The (100) surface of NaZnSb in P4/nmm (4.4 Å film) was studied in r2SCAN, where its electron affinity equals 2.71 eV.

Within PBE, the (11-20) surface of CSi3 in P3m1 (8.4 Å film) is found to have an electron affinity of 4.54 eV.

Within PBE, a (101̄0)-oriented surface of Sc₂AlN₃ in P3̄m1 (5.4 Å slab) is found to have an electron affinity of 3.10 eV.

A sheet of BN in P-6m2 (1 layer) was studied in LDA, where its electron affinity equals 1.64 eV. In the lab, BN (cubic, F-43m) shows an electron affinity of -0.3 eV.

A sheet of In5GaSe6 was studied in PBEsol (remark: doubtful), where its electron affinity equals 4.31 eV.

Within HSE06@PBE, a (010)-oriented surface of Li₂GaAlO₄ in C2/m (7.1 Å slab) is found to have an electron affinity of 2.75 eV.

A (100)-oriented surface of Sr₂TiSnO₆ in I4/m (5.6 Å slab) was studied in PBE0, where its electron affinity equals 1.66 eV.

Within PBE, a (010)-oriented surface of InScAl₂O₆ in P2₁/c (5.1 Å slab) is found to have an electron affinity of 3.90 eV.

Within PBEsol+D3(BJ), a (100)-oriented surface of ordered Sn₀.₅Si₀.₅O₂ in P4̄2₁m (6.7 Å slab) is found to have an electron affinity of 5.78 eV.

Within HSE06@PBE, a (112̄0)-oriented surface of magnesium silicon nitride in P3m1 (10.8 Å slab) is found to have an electron affinity of 2.50 eV.

A (111)-oriented surface of Ca₂OsH₆ in Fm3̄m (12.4 Å slab) was studied in PBE0@PBE, where its electron affinity equals 0.58 eV.

Within r2SCAN, a (112̄0)-oriented surface of RbSrCO₃F in P6̄m2 (10.5 Å slab) is found to have an electron affinity of 1.23 eV.

A (001)-oriented surface of theta-alumina (11.0 Å slab) was studied in PBE, where its electron affinity equals 3.81 eV. When Al2O3 (amorphous) is measured, the electron affinity is 3 eV.

A (112̄0)-oriented surface of ordered Sc₀.₅Al₀.₅N in R3̄m (9.1 Å slab) was studied in LDA, where its electron affinity equals 3.24 eV.

Within LDA, a sheet of ordered SnS₁.₅Se₀.₅ in Cm (2 monolayers) (remark: doubtful) is found to have an electron affinity of 5.76 eV.

A (100)-oriented surface of anatase (titanium dioxide) (7.5 Å slab) was studied in PBEsol, where its electron affinity equals 4.86 eV. Measurements on TiO2 (anatase, I41/amd) find an electron affinity of 4.1 eV (conduction band minimum relative to vacuum).

A (001)-oriented surface of Ruddlesden-Popper barium orthostannate in I4/mmm (13.2 Å slab) was studied in LDA, where its electron affinity equals 1.40 eV.

Within PBE+D3(BJ), a sheet of MoSeTe in P6₃mc (2 monolayers) (remark: doubtful) is found to have an electron affinity of 3.42 eV.

A (010)-oriented surface of InGa₂Sb₃ in Cm (20.2 Å slab) was studied in r2SCAN, where its electron affinity equals 4.01 eV.

The (11-20) surface of Cd2AsI in R3m (9.0 Å film) was studied in PBEsol, where its electron affinity equals 4.00 eV.

Within revPBE, a (100)-oriented surface of SiHfO₄ in P4/nbm (7.5 Å slab) is found to have an electron affinity of 3.21 eV.

A sheet of mercuric sulfate in Pmn2₁ (1-layer-thick film) was studied in LDA, where its electron affinity equals 5.57 eV.

Zr incorporated on the Bi sublattice (site 2 of 2) in a sheet of Bi₂InSbS₂Te₄ (1/4 substitution) was studied in r²SCAN+rVV10 (remark: doubtful), where its electron affinity equals 4.85 eV.

Within HSE06, a sheet of MoSTe in P3̄m1 (2 monolayers) is found to have an electron affinity of 4.93 eV.